First-principles data

Q: What does HISS give for a Ga self-interstitial in wurtzite GaN (spin-polarized, total moment 1 μB at charge state +2 and 0 μB at charge state +1) (remark: this method missed its lab check)?
A: The transition level above valence band (+2/+1) is 2.38 eV and the transition level below conduction band (+2/+1) is 1.68 eV.

Task: estimate the HSE06 hybrid DFT result for Ga on Y's site in YAl3N4 (Cm) (an ordered alloy) (remark: a charge may not be stable; the carriers may be the host's own; the host's gap may be too narrow).
Answer: transition level above valence band (+2/+1) 0.13 eV and transition level below conduction band (+2/+1) 3.61 eV